low-density non-crystalline InGaZnO4 (mass density 4.75 g/cm³), O atom (bonded to 2 In, 1 Ga and 1 Zn; 3.88 Å from the defect) at interstitial H (charge +1; as a hydroxyl; nearest metals In at 2.7 Å, In at 2.8 Å, Zn at 2.9 Å, In at 3.2 Å and In at 3.6 Å)
functional: r²SCAN
remark: such values missed their lab check; a learned potential made the glass; includes a lasting rearrangement of the glass
¹⁷O quadrupolar coupling constant C_Q: -3.08 MHz
EFG tensor asymmetry: 0.61